DFT-r2SCAN predicts that a free-standing 2D crystal of WSeTe (remark: doubtful) has an ionization energy of 5.50 eV. DFT-PBE gives monoclinic Ag$_2$Te(010) (thickness t = 9.1 Å) an ionization energy of 4.72 eV.